Computed values

Crystal  System  Functional  Remark  Log10 of the reaction probability per collision from the gas (300 °C, if the layer doesn't block it)
the reaction CH3OH* → CH3O* + H* on Mo(110) precovered with 6.2 Br per nm²  1.12 nm² cell  harmonic transition-state theory on RPBE//rev-vdW-DF2  any barrier to entering the layer is left out  -6.5
the reaction Ru(dmbd)(CO)3* → Ru(CH3C(CH)C(CH2)CH3)(CO)3* + H* on Ru(0001) precovered with 7.5 O per nm²  1.59 nm² cell, dmbd: 2,3-dimethylbutadiene  harmonic transition-state theory on RPBE//rev-vdW-DF2  may be too fast, as any rise to the separated fragments isn't counted  -20.8
dissociation step RhCl(CO)2(ad) → RhCl(CO)(ad) + CO(ad) on Rh(111) precovered with 7.9 × 10¹⁴ CO/cm²  1.01 nm² cell  harmonic transition-state theory on RPBE//rev-vdW-DF2  any barrier to entering the layer is left out; may be too fast, as any rise to the separated fragments isn't counted  -10.6